{"compound": "Ru(0001), with a quarter layer of O in hcp hollows (2×2)", "system": "band of the Hf-N stretch of N bonded to two C, Hf and Ru (mixed with the skeletal bend at N bonded to two C, Hf and Ru; one mode per cell) at the reacting site after the step Hf(NMe2)4 → Hf(NMe2)3* + NMe2*, 1.0 nm² cell", "method": "r²SCAN+rVV10", "remark": "the product may have lower forms", "average length of the stretching bonds [Å]": 2.128, "axial component of the bond's Cartesian interatomic force constant [eV/Å²]": 11.3, "participation of the named motion in the band [%]": 33}
{"compound": "pristine Al(111)", "system": "Cl atom (bonded to Ta, and to Al of the surface; Cl-Ta 2.46 Å, Cl-surface Al 2.59 Å) of intact adsorbed TaCl5, coverage 0.91 per nm²", "method": "r²SCAN+rVV10", "height relative to the topmost heavy atom of the surface before adsorption [Å]": 2.7}
{"compound": "MgF2(110)", "system": "ligand transfer F* + SOCl2 → Cl* + SOFCl, which hands Cl to a top Mg atom (originally bonded to 5 F), 1.58 nm² cell", "method": "r²SCAN+rVV10", "remark": "the product has a lower form", "ΔZPE of reaction (separated reactants → separated products) [eV]": 0.01}
{"compound": "(101) face of alpha-cristobalite SiO2 carrying 4.9 hydroxyls per square nanometre as single silanols", "system": "C atom (in C8H19HfN2O2; bonded to 3 H and C; C-C 1.49 Å) of the adsorbed product of the step O-Hf(NEtMe)3* + AcOH → O-Hf(NEtMe)2(OAc)* + HNEtMe (earlier: Hf(NEtMe)4 binds at O-H and loses NEtMe as HNEtMe), coverage 0.61 per nm²", "method": "r²SCAN+rVV10", "remark": "the product may have lower forms", "carbon–hydrogen bond length [Å]": 1.09, "height relative to the topmost heavy atom of the surface before adsorption [Å]": 2.5}
{"compound": "TiN(001)/a-HfO2/a-SiO2/TiN(001) with 1.7 nm⁻² of excess O", "system": "Hf atom (bonded to 4 O at 1.95 to 2.06 Å and 1 Cl at 2.35 Å; bonded to the added Cl; 3.5 Å into the amorphous HfO2 from the electrode's outer plane) at Cl on O's site (2.4 Å into the amorphous HfO2 from the electrode's outer plane) in a stack", "method": "PBEsol ΔSCF on r²SCAN geometries", "remark": "atoms' shifts narrowly missed their lab check; one small model of the interface; the stack has a lower, rebuilt form; includes a wider rearrangement of the stack; a final state screened by an electron from the metal, up to 1 eV under the poorly screened one; the oxide's binding energies are probably too high", "Fermi-referenced Hf 4f binding energy of the solid minus the vacuum-referenced value for HfF4 gas [eV]": -8.46}
{"compound": "hydroxylated α-Al2O3(0001) slab carrying 15.3 bridging OH groups per square nanometer of surface", "system": "surface O atom (bonded to 2 Al, and to V of the adsorbate; accepting an H bond from O; level with the adsorbate-free surface's top heavy atom) beside the adsorbed product of the step O-H* + VOCl3 → O-VOCl2* + HCl, coverage 0.73 per nm²", "method": "PBEsol ΔSCF on r²SCAN+rVV10 geometries", "remark": "its lab check passed, but had no case like this; the product may have lower forms", "O 1s core ionization energy (relative to the vacuum level of the surface with no adsorbate, calibrated using one experimental peak) [eV]": 534.47, "O 1s BE shift from the substrate signal [eV]": 0.13}
{"compound": "Si(100)-(2×1), with one F on each dimer atom", "system": "etch step (*Si)2(*SiF)SiF + ClF(g) → (*Si)2SiF2 + *SiClF (ClF breaking the Si-Si dimer bond), 1.18 nm² cell", "method": "r²SCAN+rVV10", "remark": "so low a frequency is only rough", "lower bound on the wavenumber of the unstable (imaginary) mode at the TS [cm-1]": 70}
{"compound": "gaseous BMe2(PH3)", "system": "name: dimethyl(phosphine)boron", "method": "binary-encounter-Bethe (BEB) theory on G0W0 levels//ωB97X-D3(BJ)", "remark": "this method missed its lab check", "maximum total EI cross section [Å²]": 14.6}
{"compound": "perovskite cell of 8 BaTiO3 units with co-substitution of 1 Ba by Sr and 1 Ti by Zr", "system": "one quasi-random cell, stress-free, space group R3m, pseudocubic axes a ≤ b ≤ c, single domain at 0 K and fixed strain", "method": "PBEsol", "remark": "the same calculation in r2SCAN+rVV10 missed its lab check; the cell is polar, so this may be a frozen ferroelectric's response", "minimum eigenvalue of the total (electronic + ionic) dielectric tensor": 34.6, "principal static dielectric constant ε_2 (ε_1 ≤ ε_2 ≤ ε_3)": 54.6, "static dielectric constant ε_s (largest principal component)": 54.6}
{"compound": "slab of Ge(111) whose top-layer atoms are each capped with one H", "system": "etch step (*Ge)GeHCl2 → *GeH + GeCl2(g) (GeCl2 leaving), 1.25 nm² cell", "method": "transition-state theory on HSE06-D3(BJ)//r²SCAN+rVV10 with a CCSD(T) cluster correction", "remark": "r2SCAN+rVV10 missed its lab check on barriers", "decadic logarithm of the rate coefficient in s⁻¹ for passage over the barrier at 25 °C": -17.4, "decadic logarithm of the rate coefficient in s⁻¹ for passage over the barrier at 250 °C": -4.4, "decadic logarithm of the rate coefficient in s⁻¹ for passage over the barrier at 600 °C": 2.5}
{"compound": "TiN (100) surface, bare before adsorption, with 2.8 × 10¹⁴ I atoms/cm² adsorbed", "system": "reaction HI(g) → I(surface) + 1/2 H2(g), 0.71 nm² cell", "method": "r²SCAN+rVV10", "remark": "not checked against measurements", "avg. reaction energy, zero to current coverage [eV]": -1.91}
{"compound": "amorphous form of In2O3", "system": "In atom (bonded to 5 O and 1 H; to 6 O without the defect; 1.92 Å from the defect) at an O vacancy with one H 3.8 Å away (charge -1; as H on metal; the missing O was bonded to 3 In; the metals nearest to the vacant site are In at 1.8 Å, In at 1.9 Å, In at 2.2 Å, In at 3.5 Å and In at 3.5 Å)", "method": "r²SCAN", "remark": "not checked against measurements; a learned potential made the glass; it may ionize in a larger cell; metals trap two of the electrons, and in HSE06 such forms are almost never as stable as charge +1; without the cell's charged background, about 0.2 eV higher per unit of positive charge; with the core hole its sign may differ", "initial-state In 1s binding energy relative to the average for indium in the defect-free film [eV]": -0.07, "In 1s binding energy shift in the initial-state approximation, relative to the same atom without the defect [eV]": 0.28}
{"compound": "V_O–N complex near the a-Al2O3/a-InGaZnO4 interface", "system": "0.6 Å into the amorphous Al2O3 from interface 1", "method": "HISS", "remark": "one site in one model; the passivant doesn't stay bonded at the defect; includes a wider rearrangement of the stack; its depth differs with its charge; the same calculation in HSE06 missed its lab check", "+4/-1 CTL referenced to the VBM of amorphous InGaZnO4 [eV]": 2.47}
{"compound": "elementary step Si3H8(ads) → SiH3SiH2SiH2(ads) + H(ads) on PF3-precovered (2.9 nm⁻²) δ-Ni2Si(100) with Ni termination, indexed in the b < a < c setting", "system": "1.05 nm² cell", "method": "optB88-vdW//rev-vdW-DF2", "remark": "the same calculation in rev-vdW-DF2 missed its lab check on clean surfaces' barriers; the layer rearranges into a higher form than its reference, and a lower one may exist", "transition-state energy relative to the gas-phase reactant [eV]": -2.84, "change in transition-state energy from the clean surface, with both energies relative to the gas [eV]": 0.34}
{"compound": "monoclinic HfO2", "system": "In–Lu defect pair (In_Hf–Lu_Hf), net spin 1 μB at charge -1 and 0 μB at charge -2, in a metastable form at charge -1", "method": "HISS", "remark": "one charge is never the lowest (negative U); the pair isn't bound at some charges", "mass-weighted lattice relaxation ΔQ between the -1 and -2 charge states [amu^½ Å]": 3.75, "largest atom displacement on changing charge state, -1/-2 [Å]": 0.18}
{"compound": "Ge-substituted diamond (Fd-3m, Ge/(Ge+C) = 0.781%, Ge content 1.4×10²¹ cm⁻³)", "system": "periodic array of neutral dopants, at the undoped r2SCAN lattice, no spin-orbit coupling", "method": "HSE06 on r²SCAN geometries", "remark": "not checked against measurements", "shift of the valence band maximum on doping, referenced to the host atomic cores [eV]": 0.126, "spectral weight retained by the valence band edge [%]": 91, "VBM weight on Ge [%]": 4.2, "doping-induced conduction band edge shift (aligned at the host cores) [eV]": -0.013, "conduction-band-edge spectral weight after doping [%]": 98, "Ge-projected weight of the conduction-band edge [%]": 2.2}
{"compound": "freestanding (111)-oriented nonpolar Pbcn ZrO2 thin film with a thickness of 5 cation layers", "system": "indexed on a 5.0 × 5.6 × 5.2 Å cell, with 2 × (O replaced by NH) on each face per 48 Å² cell", "method": "r²SCAN+rVV10", "remark": "not checked against measurements; the Pbcn crystal isn't quite a minimum; the bare film is only metastable; it may have no barrier to the lower form; only metastable", "ΔE_rxn of the bare slab with NH3, evolving H2O, per O exchanged for NH (negative if exothermic) [eV]": 1.214}
{"compound": "rhombohedral AlLaO3", "system": "Mg–H defect pair (Mg_Al–H_i), in its lowest form at each charge", "method": "HSE06", "remark": "rough, as the host's stress is far from linear; not checked against measurements", "ε(0/-2) − E_VBM at ΔV/V = -1.5% (hydrostatic) [eV]": 4.514, "ε(0/-2) − E_VBM at ΔV/V = +1.5% (hydrostatic) [eV]": 4.418, "defect level E(0/-2) − E_v, (001) biaxial strain of +2% [eV]": 4.319, "thermodynamic transition level (0/-2) relative to the valence band maximum, uniaxial stress along [100] giving -1% strain, energetically preferred orientation [eV]": 4.377}
{"compound": "an extra Co atom in amorphous SiO2 of low density", "system": "charge +2, Fermi level at mid-gap, mean over cells' lowest sites", "method": "HSE06 on r²SCAN geometries", "remark": "not checked against measurements; the glass is a bond-switching model", "dissolution energy with respect to a free Co atom [eV]": -0.65}
{"compound": "Ga3AlP4 (gallium aluminum phosphide)", "space_group": "P-43m", "system": "Fe substitutional on Ga, an ordered alloy", "method": "DD-RSH-CAM", "remark": "this method missed its lab check on levels", "zero-phonon line for electron capture in charge state 0 [eV]": 1.43, "reorganization energy for electron capture by the q = 0 defect [eV]": 0.13, "⟨ħω⟩ (e⁻ capture, initial q = 0) [meV]": 41, "lower bound on the HR factor for electron capture at charge 0": 3.2, "classical barrier for nonradiative electron capture in the 0 charge state [eV]": 3.24, "luminescence peak if a centre of charge 0 captures an electron radiatively [eV]": 1.30}
{"compound": "a-In–Ga–Zn–O with cation ratio In:Ga:Zn = 2:2:1", "system": "O atom (of a hydroxyl; neighbours Zn at 2.08 Å (which has 4 O), Zn at 2.08 Å (5 O), In at 2.18 Å (5 O); H at 0.988 Å; 0.99 Å from the defect) at interstitial H (charge +1; as a hydroxyl; nearest metals Zn at 2.5 Å, Zn at 2.6 Å, Ga at 2.7 Å, In at 2.7 Å and In at 2.9 Å), 1 eV broadening, energy scale calibrated to ZnO's measured peak", "method": "LAK with a full core hole on r²SCAN geometries", "remark": "such values missed their lab check; a learned potential made the glass", "O K-edge absorption threshold (taken at a cross-section of 0.25 Mb) [eV]": 533.48, "O K-edge XAS centroid (528–548 eV) [eV]": 539.37, "energy of the 1st of 3 peaks in the oxygen K-edge X-ray absorption spectrum [eV]": 536.8, "O K-edge XAS peak position (peak 2 of 3) [eV]": 538.8, "energy of the 3rd of 3 peaks in the O K-edge XAS spectrum [eV]": 541.6}
{"compound": "O vacancy near the SiO2/polar-GaN interfaces", "system": "1.1 Å into the amorphous SiO2 from interface 2, the N face, (000-1), of GaN against SiO2, total charge 0, reaction: Si-Si + a free H atom → Si• + H-Si, or a bridge of H", "method": "RPBE", "remark": "one path at one site in one model; not checked against measurements", "E_init relative to the isolated neutral site and a free H atom [eV]": 0.06, "energy of the transition state relative to the neutral site alone and a free H atom [eV]": 0.49, "relative energy of the final state, neutral site plus free H atom as reference [eV]": -0.92}
{"compound": "reaction Ti(CH3NCH2)(N(CH3)2)3* → Ti(N(CH3)2)3* + CH3NCH2* on Si/Ti-terminated C54-TiSi2(131) (axes a < b < c)", "method": "rev-vdW-DF2", "remark": "this method puts whole depositions too far uphill", "ΔE_rxn (species adsorbed separately) [eV]": -1.25}
{"compound": "protonolysis reaction ReF6(g) + HCOOH(g) → Re(HCOO)F5(g) + HF(g)", "method": "PBE0-D3(BJ)//ωB97X-D3(BJ)", "remark": "the same calculation in ωB97M-V missed its lab check on transition metals' reaction enthalpies; strong spin-orbit coupling is left out", "298 K reaction enthalpy [kJ mol⁻¹]": 26.1}
{"compound": "O diffusion along the coherent interface of Ir(111) with Ru(0001)", "system": "matched at 1:1 surface cells, rotated by 0°, Ru strained by 0.5% and 0.5%", "method": "PBEsol", "remark": "the same calculation in r2SCAN missed its lab check; an idealized interface", "substitutional O energy relative to the most stable O site there [eV]": 0.00, "ΔE(O_i) relative to the most stable O state there [eV]": 0.23}
{"compound": "a bilayer of H-WSeTe (Se-W-Te from the bottom) on H-WSeTe (Te-W-Se from the bottom) with its upper layer shifted 1/6 of the cell's long diagonal from AbA AcA stacking", "system": "sites lettered from the bottom, anions in capitals, AbA BaB is at 1/3", "method": "r²SCAN+rVV10", "remark": "not checked against measurements", "stacking energy relative to AbA BaB [meV per unit cell]": 50.18, "van der Waals gap (distance between facing atomic planes) [Å]": 3.566}
{"compound": "MgZnO2:Ce (space group Pmc2₁) with Ce substituting 6.25% of Mg, [Ce_Mg] = 1.3×10²¹ cm⁻³", "system": "ordered alloy, periodic array of neutral dopants, at the undoped r2SCAN lattice", "method": "r²SCAN", "remark": "the same calculation in HSE06 missed its lab check; dopant states pin the Fermi level, so the carrier count is an estimate", "SOC-induced change in the optical effective mass (undoped host, rigid-band approximation, same electron concentration) [%]": 0.0}
{"compound": "reaction of the F⁻ anion with SiF3–OSi(OH)3 (model compound for SiO2) that cleaves the Si–O linkage in water", "system": "1 further explicit water, etchant at 1 mol/L, associative path", "method": "r²SCAN-D4/SMD//B3LYP-D4", "remark": "this method missed its lab check; with so few waters the separated reactants lie too high, so the etchant seems too reactive", "free energy of the pre-reaction complex with respect to the isolated reactants at 25 °C [kJ mol⁻¹]": -29.0, "Gibbs free energy of the first transition state (Si-F bond formation) relative to the separated reactants at 25 °C [kJ mol⁻¹]": -27.4, "Gibbs free energy of the first intermediate (adduct) relative to the separated reactants at 25 °C [kJ mol⁻¹]": -78.8, "Gibbs energy of the Si–O bond-forming transition state (TS2) at 25 °C measured from the reactants at infinite separation [kJ mol⁻¹]": -55.8, "relative free energy at 25 °C of the adduct formed as the second intermediate, with the sum of the isolated reactants set to zero [kJ mol⁻¹]": -65.4, "Gibbs free energy of TS3 (Si-O bond cleavage and H transfer) relative to the separated reactants at 25 °C [kJ mol⁻¹]": -14.5}
{"compound": "Ga on Hf's site near the interface of amorphous HfO2 on amorphous In3GaZn2O8", "system": "5.8 Å into the amorphous HfO2 from interface 2, at a site bonded to 6 O", "method": "HSE06", "remark": "one site in one model; involves a charge at which the stack's own anions bond to each other; this method missed its lab check", "effective correlation energy U_eff at charge state 0 [eV]": -0.70}
{"compound": "Cs adatom on freestanding h-BN (monolayer) with a Stone-Wales bond-rotation defect", "system": "at the transition state for passing through", "method": "r²SCAN+rVV10", "remark": "the atom heals the defect", "z − z_mid, with z_mid the mid-plane of the sheet [Å]": -0.11, "atoms-in-molecules (AIM) charge on Cs [e]": 0.77, "Hirshfeld magnetic moment of Cs [μ_B]": 0.12, "N↑ − N↓ [μ_B]": 1, "d_min(Cs–B) [Å]": 2.43, "d_min(Cs–N) [Å]": 2.49}
{"compound": "the gas-phase dissociative electron attachment e⁻ + SbMe2(NEt2) → SbMe2⁻ + NEt2", "method": "r²SCAN-D4//ωB97X-D3(BJ)", "remark": "not checked against measurements", "thermochemical reaction threshold ΔE(0 K) [eV]": 1.16}
{"compound": "single hydrogen atom on the (211) face of molybdenum", "method": "r²SCAN+rVV10", "remark": "the slab's magnetism may be an artefact", "d_min(adatom–Mo) at the saddle point of the lowest-energy hopping path [Å]": 1.85, "saddle-point height over the outermost atom of the clean surface, lowest-energy hopping path [Å]": 0.65, "Bader charge at the saddle point for the most favorable hop [e]": -0.44, "abs(μ_spin) on the adatom (Hirshfeld, easiest-hop saddle) [μ_B]": 0.00}